## Mo₂V₂O₁₁ (C2, no. 5)
r²SCAN+rVV10 results
net magnetic moment: 0.00 μB per atom

## IrTeI (P21/m)
optB88-vdW results
net magnetic moment: 0.00 μB per atom

## TlPdKP₂ (Cmcm, no. 63)
r²SCAN+rVV10 results
net magnetic moment: 0.00 μB per atom

## AuLu₂NaO₄ (P-3m1, no. 164)
r²SCAN results
net magnetic moment: 0.00 μB per atom

## PbRb₂O₂ (P-1, no. 2)
r²SCAN+rVV10 results
net magnetic moment: 0.00 μB per atom

## Pt₄PaTh₂ (I-42d, no. 122)
r²SCAN results
net magnetic moment: 0.00 μB per atom

## TiW2B4 (Immm)
GGA-PBEsol results
net magnetic moment: 0.00 μB per atom

## LuCo4B4 (P42/nmc)
r²SCAN results
net magnetic moment: 0.00 μB per atom

## LiZrP8 (P-1)
GGA-PBEsol results
net magnetic moment: 0.00 μB per atom

## ScB₂C (R-3m, no. 166)
r²SCAN results
net magnetic moment: 0.00 μB per atom

## HfS3 (P21/m)
HSE06+D3 results
net magnetic moment: 0.00 μB per atom

## Pd₂SrNaH₄ (P4/mmm, no. 123)
r²SCAN results
net magnetic moment: 0.00 μB per atom

## tin monotelluride (Pnma, no. 62)
vdW-DF3-opt2 results
net magnetic moment: 0.00 μB per atom

## Tl3VO4 (Imm2)
r²SCAN results
net magnetic moment: 0.00 μB per atom

## Li3Ba4Ge3As2 (Pmm2)
GGA-PBEsol results
net magnetic moment: 0.00 μB per atom

## Ga₂NbZr₂Sc (P-3m1, no. 164)
r²SCAN results
net magnetic moment: 0.00 μB per atom

## Tc₂ReC (P-6m2, no. 187)
r²SCAN results
net magnetic moment: 0.00 μB per atom

## SrGaH (R-3m)
r²SCAN results
net magnetic moment: 0.00 μB per atom

## stannous sulfide (Ama2, no. 40)
vdW-DF3-opt2 results
net magnetic moment: 0.00 μB per atom

## Ta₁₅HfO₃₅ (P1, no. 1)
r²SCAN results
net magnetic moment: 0.00 μB per atom

## LuNa₃Si₂O₇ (P6₃/m, no. 176)
r²SCAN results
net magnetic moment: 0.00 μB per atom

## Sn₃AuBa (P4/nmm, no. 129)
r²SCAN results
net magnetic moment: 0.00 μB per atom

## LaAsTe (Pnma)
r²SCAN+D4 results
net magnetic moment: 0.00 μB per atom

## Ca3La2Zn4Te3 (P-3m1)
r²SCAN results
net magnetic moment: 0.11 μB per atom